Simulation summary

When thallium tetrachloroaluminate (Pnma, orthorhombic) is calculated with r2SCAN+rVV10, the me*[100] is 0.66 m_e, the electron effective mass along c is 1.3 m_e and the electron effective mass along b is 1.6 m_e.
When CmS2Br2 (C2/m, monoclinic) is calculated with r2SCAN+rVV10, the effective mass of electrons at an angle of 11° to [101] is 4.3 m_e and the effective mass of electrons at an angle of 12° to [10−1] is 19 m_e.
When C5H14AsNO4 (P2_1, monoclinic) is calculated with r2SCAN+rVV10, the electron effective mass along b is 0.80 m_e, the effective electron mass at 16° to the a direction is 1.1 m_e and the me* at 16° from the ab-plane normal is 2.8 m_e.
When Na4Y3VO8 (C2/m, monoclinic) is calculated with r2SCAN+U, the electron effective mass along b is 2.6 m_e and the electron effective mass along c is 5.8 m_e.
When Ba3InAs3 (Cmce, orthorhombic) is calculated with r2SCAN+rVV10, the electron effective mass along c is 0.44 m_e, the electron effective mass along b is 0.71 m_e and the me*[100] is 0.72 m_e.
When C12H4F4I2N2 (P-1, triclinic) is calculated with r2SCAN+rVV10, the effective electron mass at 2° to the a direction is 2.6 m_e and the me* at 3° from the (010) plane normal is 8.5 m_e.
We ran r2SCAN+rVV10 on C14H12N6S2 (P-1, triclinic) and found that its me* at 16° from the (010) plane normal is 13 m_e and its me* (30° from a*) is 15 m_e.
When Gd2MnN3 (Immm, orthorhombic) is calculated with r²SCAN, the me*[100] is 0.73 m_e, the electron effective mass along c is 0.99 m_e and the electron effective mass along b is 2.0 m_e.
We ran r²SCAN on Sr7O(BO3)4 (C2/c) and found that its effective mass of electrons at an angle of 17° to [10−1] is 0.62 m_e and its effective mass of electrons at an angle of 17° to [101] is 0.65 m_e.
We ran r2SCAN+rVV10 on Cs2La2HfSe6 (C2/m, monoclinic) and found that its electron effective mass along b is 0.46 m_e, its effective mass of electrons at an angle of 7° to [101] is 0.86 m_e and its effective mass of electrons at an angle of 4° to [10−1] is 2.5 m_e.
When K4BaP2S8 (Ibam, orthorhombic) is calculated with r2SCAN+rVV10, the electron effective mass along c is 1.3 m_e, the me*[100] is 4.8 m_e and the electron effective mass along b is 25 m_e.
We ran r²SCAN on Cu2BeSnS4 (I-42m, tetragonal) and found that its effective mass of conduction electrons within the a–b plane is 0.17 m_e and its electron effective mass along c is 0.39 m_e.